Computed values

1. MoIr3 [Pm-3m]: DFT (r2SCAN) formation energy from the elements -0.3 eV atom⁻¹
2. potassium lithium aluminum fluoride K$_{2}$LiAlF$_{6}$ [P6$_{3}$mc]: DFT-PBE formation energy from the elements -3.2 eV atom⁻¹
3. TlCsPo [P$\bar{4}$3m]: DFT-PBE formation energy from the elements -0.5 eV atom⁻¹
4. lutetium iron phosphide Lu$_{2}$FeP$_{2}$ [Pn$\bar{3}$m]: DFT-PBE formation energy from the elements -0.8 eV atom⁻¹
5. strontium cobalt oxide SrCo$_{3}$O$_{6}$ [P$\bar{3}$1m]: DFT (r2SCAN) formation energy from the elements -1.7 eV atom⁻¹
6. strontium hafnium tantalum nitride SrHf$_{2}$TaN$_{5}$ [Cm]: DFT-PBEsol formation energy from the elements -1.4 eV atom⁻¹
7. cesium lithium lutetium selenide CsLiLu$_{2}$Se$_{4}$ [R$\bar{3}$m]: r2SCAN+rVV10 formation energy from the elements -1.9 eV atom⁻¹
8. Ba2U2ZrO10 [I4/mmm], no spin: r2SCAN+U formation energy from the elements -3.3 eV atom⁻¹
9. manganese vanadium oxide MnV$_{2}$O$_{4}$ [I4$_{1}$/amd]: DFT (r2SCAN) formation energy from the elements -2.5 eV atom⁻¹
10. iron rhenium oxide Fe$_{2}$ReO$_{6}$ [P4$_{2}$/mnm]: DFT (r2SCAN) formation energy from the elements -1.7 eV atom⁻¹
11. barium silver telluride BaAg$_{4}$Te$_{3}$ [P4/mmm]: HSEsol formation energy from the elements -0.6 eV atom⁻¹
12. uranium tungsten boride UW$_{3}$B$_{6}$ [P$\bar{6}$m2]: DFT (r2SCAN) formation energy from the elements -0.3 eV atom⁻¹
13. intermetallic ZrHg [P4/mmm]: DFT (r2SCAN) formation energy from the elements -0.2 eV atom⁻¹
14. lanthanum chromium rhenium nitride La$_{2}$CrReN$_{6}$ [Fm$\bar{3}$m]: DFT (r2SCAN) formation energy from the elements -0.8 eV atom⁻¹
15. lanthanum iron arsenide LaFe$_{4}$As$_{2}$ [P4$_{2}$/mnm]: DFT (r2SCAN) formation energy from the elements -0.4 eV atom⁻¹
16. double perovskite BiNaCs$_{2}$Cl$_{6}$: r2SCAN+rVV10 formation energy from the elements -1.9 eV atom⁻¹
17. sodium beryllium phosphide NaBeP [Pnma]: DFT (r2SCAN) formation energy from the elements -0.5 eV atom⁻¹
18. CsB$_{3}$S$_{5}$ [C2]: DFT-PBE formation energy from the elements -0.6 eV atom⁻¹
19. LaAuO2(SeO3) [P-1]: r2SCAN+rVV10 formation energy from the elements -1.6 eV atom⁻¹
20. BaPt2As2 [I4/mmm]: DFT (r2SCAN) formation energy from the elements -0.9 eV atom⁻¹
21. potassium silver fluoride KAg$_{4}$F$_{4}$ [I4/m]: DFT (r2SCAN) formation energy from the elements -1.5 eV atom⁻¹
22. Cs$_{7}$RbP$_{8}$F$_{48}$ [R$\bar{3}$]: r2SCAN0 formation energy from the elements -3.1 eV atom⁻¹
23. Th$_{3}$Bi$_{4}$O$_{11}$I$_{2}$ [Cm]: r2SCAN+rVV10 formation energy from the elements -2.5 eV atom⁻¹
24. barium manganese oxide BaMnO$_{4}$ [I4$_{1}$/a]: DFT (r2SCAN) formation energy from the elements -2.2 eV atom⁻¹; vs expt.: BaMnO4 (Pnma): formation enthalpy = -1225.9 kJ/mol (single crystal, 298 K)
25. NbTaO$_{2}$F$_{6}$ [C2]: r2SCAN+rVV10 formation energy from the elements -3.3 eV atom⁻¹
26. manganese copper arsenide MnCu$_{3}$As [P4/nmm]: r2SCAN+rVV10 formation energy from the elements -0.1 eV atom⁻¹
27. Sc6CoSb2 [P-62m]: DFT-PBE formation energy from the elements -0.6 eV atom⁻¹
28. RhY$_{4}$C$_{2}$O [P6$_{3}$/mmc]: DFT (r2SCAN) formation energy from the elements -1.2 eV atom⁻¹
29. CdRb$_{2}$P$_{2}$O$_{7}$ [P2$_{1}$/c]: r2SCAN+rVV10 formation energy from the elements -2.4 eV atom⁻¹
30. sodium erbium chloride NaErCl$_{4}$ [P2/c]: DFT-PBE formation energy from the elements -2.2 eV atom⁻¹
31. SbSI [I$\bar{4}$]: DFT (r2SCAN) formation energy from the elements -0.3 eV atom⁻¹; vs expt.: SbSI (phase not stated): formation enthalpy = -25.4 kcal/mol (vapour pressure measurement)
32. vanadium chromium aluminum carbide V$_{3}$CrAl$_{2}$C$_{2}$ [P3m1], NM calculation: DFT (r2SCAN) formation energy from the elements -0.5 eV atom⁻¹